Computed values

When the reaction HfCl4 → HfCl3* + Cl* at a full inhibitor layer of aniline (bound by aniline → C6H6N* + ½ H2; 4.5 per nm²), less one molecule per cell, on bare TiN(100) (1.78 nm² cell, gas at 10 Pa) is calculated with transition-state theory on r²SCAN+rVV10 (remark: not checked against measurements; from a constrained structure, not a true saddle; the top may be a constrained point on the way into the layer; with estimated vibrations), the log10 of the reverse rate constant in s⁻¹ (250 °C) is -11.8 and the log10 of the reaction probability per collision (250 °C) is -3.3.

When the reaction Ru(tmm)(CO)3 → RuC7H6O3* (in which the surface's O-H bond parts; Ru(tmm)(CO)3 = tricarbonyl(trimethylenemethane)ruthenium) at a full inhibitor layer of (dimethylamino)trimethylsilane (bound by SiMe3(NMe2) + H* → SiC3H9* + C2H7N; 3.1 per nm²) on hydroxylated monoclinic HfO2(-111), with 2.3 terminal OH and 2.3 bridging OH per nm² (1.31 nm² cell, gas at 10 Pa) is calculated with transition-state theory on r²SCAN+rVV10 (remark: not checked against measurements; a higher saddle may lie on the way; other bonds change too; with estimated vibrations), the log10 of the reverse rate constant in s⁻¹ (250 °C) is 9.9.

When the reaction [C4H9S]* + WF6 → F* + [C4H9S]WF5* at a full inhibitor layer of butanethiol (bound by BuSH → C4H9S* + ½ H2; 6.1 per nm²) on clean W(110) (supercell area 1.48 nm², p_gas = 10 Pa) is calculated with transition-state theory on optB88-vdW//r²SCAN+rVV10 (remark: not checked against measurements; a higher saddle may lie on the way; an inhibitor lifts off the surface, over an unknown barrier; from a constrained structure, not a true saddle; includes a rearrangement of the surface; the top may be a constrained point on the way into the layer; with estimated vibrations), the log10 of the reverse rate constant in s⁻¹ (400 °C) is 6.2.

When the reaction [C6H8]H* + RuO4 → [C6H8]ORuO2(OH)* at a full inhibitor layer of 1-hexyne (bound by BuCCH → C6H9* + ½ H2; 6.3 per nm²) on clean Ru(0001) (supercell area 1.57 nm², p_gas = 10 Pa) is calculated with transition-state theory on rev-vdW-DF2//r²SCAN+rVV10 (remark: not checked against measurements; an unconfirmed saddle; with estimated vibrations), the log10 of the reverse rate constant in s⁻¹ (250 °C) is -4.1 and the log10 of the reaction probability per collision (250 °C) is -9.6.

We ran transition-state theory on rev-vdW-DF2//r²SCAN+rVV10 on the reaction SiC4H11* → C4H9* + SiH* + H* at a full inhibitor layer of butylsilane (bound by SiH3(nBu) → SiC4H11* + ½ H2; 6.1 per nm²) on clean Cu(111) (surface cell area 1.48 nm²) (remark: r2SCAN+rVV10 missed its lab check on layers' densities and losses; a higher saddle may lie on the way; a surface atom is also pulled from its site; other bonds change too; the products may lie far above their lowest places; with estimated vibrations) and found that its log10 of the reverse rate constant in s⁻¹ (250 °C) is 7.5.

When the reaction AlCl3 → AlCl2* + Cl* at a full inhibitor layer of (dimethylamino)trimethylsilane (bound by SiMe3(NMe2) → SiC5H14N* + ½ H2; 2.0 per nm²) on clean Mo(110) (supercell area 1.54 nm², p_gas = 10 Pa) is calculated with transition-state theory on r²SCAN+rVV10 (remark: not checked against measurements; a higher saddle may lie on the way; other bonds change too; the inhibitors move aside, over an unknown barrier; with estimated vibrations), the log10 of the reverse rate constant in s⁻¹ (250 °C) is 5.7.